Simulation summary

In3Ga3S3TeSe2, sheet / HSE06 hybrid DFT (remark: doubtful: it includes the strain energy of another functional's geometry) / mixing enthalpy ΔH_mix with respect to InGaSSe and InGaSTe in the same 2D structure: -2.788 meV per atom
Ga3 In3 S3 Se1 Te2, atomically thin sheet / DFT (PBE) (remark: doubtful: it includes the strain energy of another functional's geometry) / mixing enthalpy ΔH_mix with respect to InGaSSe and InGaSTe in the same 2D structure: -3.044 meV per atom